Simulation summary

Q: What does r2SCAN ΔSCF give for the vacancy complexed with an In substitutional in germanium-I (at the measured lattice, charge -1, atom: In with 6 Ge at 2.83 to 2.88 Å, part of the defect) (remark: such values missed their lab check, which had only other elements; the ground state's spin is unsure; one k-point can split like atoms by about 0.3 eV)?
A: The initial-state contribution to the In 3d core-level shift relative to substitutional In on the Ge site in charge state -1 is 0.45 eV.